Calculated properties

Formula & Case & Method & Remark & Result \\
\hline
a-In–Ga–Zn–O with cation ratio In:Ga:Zn = 10:1:1 & O atom (neighbours In at 2.07 Å (which has 5 O), In at 2.12 Å (6 O), In at 2.14 Å (6 O)), pristine structure from quench run 7, 1 eV line broadening, absolute energy scale set by the measured peak of ZnO & r2SCAN with a full core hole & not checked against measurements; a learned potential made the glass & O K-edge absorption cross section at the 1st of 5 peaks 0.89 Mb; maximum cross-section σ$_{max}$ of O K-edge absorption peak 2 of 5 0.77 Mb; O K-edge XANES peak cross-section (peak 3 of 5) 0.68 Mb; O K-edge XAS peak cross-section (peak 4 of 5) 0.42 Mb; O K-edge XAS peak cross-section (peak 5 of 5) 0.42 Mb \\
amorphous indium gallium oxide with an atomic In:Ga ratio of 1:5 & O atom (neighbours Ga at 1.87 Å (which has 4 O), Ga at 1.97 Å (4 O), In at 2.27 Å (5 O), In at 2.47 Å (6 O); 1.48 Å from the defect) at an O vacancy (charge +2; the missing O was bonded to 3 Ga; nearest metals Ga at 1.6 Å, Ga at 2.0 Å, Ga at 2.1 Å, In at 2.9 Å and Ga at 3.6 Å), spectral broadening 1 eV, measured ZnO peak used as the energy calibration standard & r2SCAN with half a core hole & not checked against measurements; a learned potential made the glass & O K-edge absorption cross section at the 1st of 2 peaks 1.59 Mb; maximum cross-section σ$_{max}$ of O K-edge absorption peak 2 of 2 0.71 Mb \\
amorphous InGaZnO4 (cooled at 270 K/ps) & O atom (neighbours Ga at 1.85 Å (which has 4 O), Ga at 1.85 Å (4 O), In at 2.26 Å (5 O); 2.37 Å from the defect) at an O vacancy (charge +2; the missing O was bonded to 2 Ga and 1 Zn; nearest metals Ga at 2.1 Å, Ga at 2.7 Å, Zn at 2.7 Å, Ga at 3.4 Å and Zn at 3.9 Å), 1 eV broadening, energy scale calibrated to ZnO's measured peak & LAK with a full core hole on r2SCAN geometries & not checked against measurements; a learned potential made the glass & O K-edge absorption cross section at the 1st of 2 peaks 1.17 Mb; maximum cross-section σ$_{max}$ of O K-edge absorption peak 2 of 2 0.55 Mb \\
amorphous indium zinc oxide with an atomic In:Zn ratio of 1:2 & O atom (neighbours Zn at 2.02 Å (which has 5 O), Zn at 2.13 Å (5 O), In at 2.17 Å (5 O), In at 2.19 Å (5 O); 2.45 Å from the defect) at an O vacancy (charge 0; the missing O was bonded to 2 In and 3 Zn; nearest metals Zn at 2.0 Å, In at 2.0 Å, Zn at 2.1 Å, In at 2.2 Å and Zn at 2.5 Å), spectral broadening 1 eV, measured ZnO peak used as the energy calibration standard & r2SCAN with half a core hole & not checked against measurements; a learned potential made the glass; it may ionize in a larger cell & O K-edge absorption cross section at the 1st of 2 peaks 1.08 Mb; maximum cross-section σ$_{max}$ of O K-edge absorption peak 2 of 2 0.89 Mb \\
amorphous gallium zinc oxide with an atomic Ga:Zn ratio of 1:5 & O atom (neighbours Ga at 1.80 Å (which has 4 O), Zn at 1.89 Å (4 O), Zn at 1.98 Å (4 O)), pristine structure from quench run 3, 1 eV line broadening, absolute energy scale set by the measured peak of ZnO & LAK with a full core hole on r2SCAN geometries & not checked against measurements; a learned potential made the glass & O K-edge absorption cross section at the 1st of 2 peaks 1.15 Mb; maximum cross-section σ$_{max}$ of O K-edge absorption peak 2 of 2 0.42 Mb \\
amorphous indium gallium oxide with an atomic In:Ga ratio of 1:1 & O atom (neighbours Ga at 1.88 Å (which has 4 O), In at 2.08 Å (5 O), In at 2.18 Å (5 O)), pristine structure from quench run 6, 1 eV line broadening, absolute energy scale set by the measured peak of ZnO & LAK with a full core hole on r2SCAN geometries & not checked against measurements; a learned potential made the glass & O K-edge absorption cross section at the 1st of 2 peaks 1.42 Mb; maximum cross-section σ$_{max}$ of O K-edge absorption peak 2 of 2 0.79 Mb \\
a-In–Ga–Zn–O with cation ratio In:Ga:Zn = 1:2:1 & O atom (neighbours Ga at 1.86 Å (which has 4 O), Ga at 1.88 Å (4 O), Zn at 2.08 Å (4 O)), sample from quench run 5, no defects, structurally rearranged to lower energy, line broadening of 1 eV, absolute energy scale set by the measured peak of ZnO & r2SCAN with a full core hole & not checked against measurements; a learned potential made the glass & O K-edge absorption cross section at the 1st of 3 peaks 1.27 Mb; maximum cross-section σ$_{max}$ of O K-edge absorption peak 2 of 3 0.73 Mb; O K-edge XANES peak cross-section (peak 3 of 3) 0.37 Mb \\
a-In–Ga–Zn–O with cation ratio In:Ga:Zn = 2:1:1 & O atom (of a hydroxyl; neighbours Ga at 1.94 Å (which has 4 O), Zn at 2.19 Å (5 O), Zn at 2.31 Å (4 O); H at 0.973 Å; 0.97 Å from the defect) at interstitial H (charge +1; as a hydroxyl; nearest metals Zn at 2.4 Å, Ga at 2.5 Å, In at 2.7 Å, Zn at 2.8 Å and Ga at 3.1 Å), spectral broadening 1 eV, measured ZnO peak used as the energy calibration standard & LAK with a full core hole on r2SCAN geometries & not checked against measurements; a learned potential made the glass & maximum cross section σ$_{max}$ of the sole O K-edge absorption peak 1.95 Mb \\
a-In–Ga–Zn–O with cation ratio In:Ga:Zn = 2:1:2 & O atom (neighbours Zn at 1.96 Å (which has 4 O), Zn at 2.09 Å (4 O), In at 2.18 Å (5 O), In at 2.20 Å (5 O)), pristine structure from quench run 5, 1 eV line broadening, absolute energy scale set by the measured peak of ZnO & LAK with a full core hole on r2SCAN geometries & not checked against measurements; a learned potential made the glass & O K-edge absorption cross section at the 1st of 3 peaks 0.76 Mb; maximum cross-section σ$_{max}$ of O K-edge absorption peak 2 of 3 0.82 Mb; O K-edge XANES peak cross-section (peak 3 of 3) 0.79 Mb \\
a-In–Ga–Zn–O with cation ratio In:Ga:Zn = 2:3:1 & O atom (neighbours Zn at 1.97 Å (which has 4 O), Zn at 2.05 Å (6 O), In at 2.08 Å (6 O), In at 2.09 Å (5 O)), pristine structure from quench run 1, 1 eV line broadening, absolute energy scale set by the measured peak of ZnO & r2SCAN with a full core hole & not checked against measurements; a learned potential made the glass & O K-edge absorption cross section at the 1st of 3 peaks 1.08 Mb; maximum cross-section σ$_{max}$ of O K-edge absorption peak 2 of 3 0.92 Mb; O K-edge XANES peak cross-section (peak 3 of 3) 0.34 Mb \\
a-In–Ga–Zn–O with cation ratio In:Ga:Zn = 1:3:6 & O atom (neighbours Ga at 1.85 Å (which has 4 O), Zn at 1.90 Å (4 O), Zn at 1.91 Å (4 O)), pristine structure from quench run 6, 1 eV line broadening, absolute energy scale set by the measured peak of ZnO & r2SCAN with a full core hole & not checked against measurements; a learned potential made the glass & O K-edge absorption cross section at the 1st of 2 peaks 1.23 Mb; maximum cross-section σ$_{max}$ of O K-edge absorption peak 2 of 2 0.41 Mb \\
amorphous Ga-Zn oxide (Ga:Zn = 1:1) & O atom (neighbours Ga at 1.83 Å (which has 4 O), Ga at 1.86 Å (4 O), Zn at 1.91 Å (4 O)), defect-free, quenched sample 7, 1 eV broadening, energy scale calibrated to ZnO's measured peak & r2SCAN with a full core hole & not checked against measurements; a learned potential made the glass & O K-edge absorption cross section at the 1st of 2 peaks 1.33 Mb; maximum cross-section σ$_{max}$ of O K-edge absorption peak 2 of 2 0.46 Mb \\
a-In–Ga–Zn–O with cation ratio In:Ga:Zn = 3:1:2 & O atom (neighbours Ga at 1.82 Å (which has 4 O), Ga at 1.85 Å (4 O), In at 2.17 Å (5 O)), pristine structure from quench run 5, 1 eV line broadening, absolute energy scale set by the measured peak of ZnO & LAK with a full core hole on r2SCAN geometries & not checked against measurements; a learned potential made the glass & O K-edge absorption cross section at the 1st of 2 peaks 1.22 Mb; maximum cross-section σ$_{max}$ of O K-edge absorption peak 2 of 2 0.34 Mb \\
amorphous gallium zinc oxide with an atomic Ga:Zn ratio of 2:1 & O atom (neighbours Ga at 1.89 Å (which has 4 O), Ga at 1.96 Å (5 O), Ga at 2.17 Å (5 O), Ga at 2.18 Å (5 O)), pristine structure from quench run 2, 1 eV line broadening, absolute energy scale set by the measured peak of ZnO & LAK with a full core hole on r2SCAN geometries & not checked against measurements; a learned potential made the glass & O K-edge absorption cross section at the 1st of 3 peaks 1.32 Mb; maximum cross-section σ$_{max}$ of O K-edge absorption peak 2 of 3 0.64 Mb; O K-edge XANES peak cross-section (peak 3 of 3) 0.42 Mb \\
a-In–Ga–Zn–O with cation ratio In:Ga:Zn = 2:1:3 & O atom (neighbours Zn at 1.92 Å (which has 4 O), Zn at 2.01 Å (5 O), In at 2.03 Å (6 O), In at 2.54 Å (5 O)), pristine structure from quench run 4, 1 eV line broadening, absolute energy scale set by the measured peak of ZnO & LAK with a full core hole on r2SCAN geometries & not checked against measurements; a learned potential made the glass & O K-edge absorption cross section at the 1st of 3 peaks 0.93 Mb; maximum cross-section σ$_{max}$ of O K-edge absorption peak 2 of 3 0.81 Mb; O K-edge XANES peak cross-section (peak 3 of 3) 0.48 Mb \\
a-In–Ga–Zn–O with cation ratio In:Ga:Zn = 3:2:1 & O atom (neighbours Ga at 1.88 Å (which has 4 O), In at 2.22 Å (6 O), In at 2.23 Å (6 O), In at 2.35 Å (6 O)), pristine structure from quench run 1, 1 eV line broadening, absolute energy scale set by the measured peak of ZnO & r2SCAN with half a core hole & not checked against measurements; a learned potential made the glass & O K-edge absorption cross section at the 1st of 2 peaks 1.25 Mb; maximum cross-section σ$_{max}$ of O K-edge absorption peak 2 of 2 0.93 Mb \\